Simulation summary

- LiPt₂ in No. 194: r²SCAN total magnetic moment per atom 0.08 μB/atom
- As₆O₅Cl₈ in No. 1: r²SCAN formation energy -1.01 eV atom⁻¹
- Ni₅O₆ in No. 12: r2SCAN+U theoretical VBM–CBM gap 0.32 eV
- Sc₂Rh₅BeB₂ in No. 127: r²SCAN density 8.43 g/cm3, E_hull (compound itself excluded from the hull) -58 meV/atom, cohesive energy 6.03 eV atom⁻¹, D(EF) 0.40 per eV per atom
- Ba₂IBrF₂ in No. 99: r²SCAN theoretical minimum vertical gap between the valence and conduction bands 4.53 eV
- Sb₂OCl₈ in No. 2: r2SCAN+D4 density 2.96 g/cm3, E_hull (compound itself excluded from the hull) 113 meV/atom
- Ba₂ScVO₆ in No. 166: r2SCAN+rVV10 density 5.68 g/cm3, E_hull (compound itself excluded from the hull) 121 meV/atom, cohesive energy 6.31 eV atom⁻¹
- VWP2 in P63/mmc: r²SCAN atomic volume 13.9 Å^3/atom